Within HSE06-D3(BJ)//r2SCAN+rVV10 with a ωB97M-V cluster correction, the etch step (*Si)SiCl3 + *Ge-Cl → *Si-*Ge + SiCl4(g), where the two that stay were already bonded before the step (SiCl4 leaving, with a neighbour's Cl; once the site has reacted with 2 HCl) on Si0.5Ge0.5(100)-(2×1), with one Cl on each dimer atom (1.22 nm² cell) (remark: r2SCAN+rVV10 missed its lab check on desorption; includes the strain of a crowded layer; one random arrangement of the alloy) is found to have a reaction energy including product desorption of 0.71 eV and a desorption energy of the gaseous reaction product of 0.38 eV. Within optB88-vdW//r2SCAN+rVV10, the reaction HfCp(NMe2)3 → C11H22HfN3* + H* (by C-H scission; HfCp(NMe2)3 = (cyclopentadienyl)tris(dimethylamido)hafnium) at a full inhibitor layer of hexafluoroacetylacetone (enol) (bound by Hhfac → C5HO2F6* + ½ H2; 2.0 per nm²), less one molecule per cell, on W (110), bare (1.48 nm² cell) (remark: not checked against measurements) is found to have a reaction energy from the separated reactants to the adsorbed products of -2.54 eV. Within r2SCAN+rVV10//rev-vdW-DF2, the splitting of surface-bound BC into surface-bound B and C atoms on (211)-oriented rhodium (remark: not checked against measurements; the slab's lower magnetic state isn't used) is found to have a ΔE$_r$ (each adsorbed species calculated separately) of -0.92 eV. The reaction OH* + BuSH → SBu* + H2O (BuSH = butanethiol) on β-Si3N4(0001) with 6.0 OH and 6.0 NH per nm² (1.50 nm² cell) was studied in rev-vdW-DF2//r2SCAN+rVV10 (remark: not checked against measurements; the slab has a lower form), where its reaction energy from the separated reactants to the adsorbed products equals 0.32 eV, its reaction energy between isolated reactants and isolated products equals 0.76 eV, its overall energy change from isolated reactants to isolated products (with annealing of the surface) equals 0.33 eV and its reaction energy for desorption of the gaseous product equals 0.44 eV.